Computed values

BaMn(PO4)2 (space group P-3, no. 147) / r²SCAN+U / Ba 5p PDOS per atom integrated over occupied states 6.0 / occupied Ba 5p band center relative to the valence band maximum -9.97 eV / Mn 3d PDOS per atom integrated over occupied states 4.7 / occupied Mn 3d band center relative to the valence band maximum -4.11 eV / P 3p PDOS per atom integrated over occupied states 1.0 / occupied P 3p band center relative to the valence band maximum -4.85 eV